Crystal, Space group, Functional, Computed band gap [eV]
In5Al3As4Sb4, "R3m, no. 160", r²SCAN, 0.00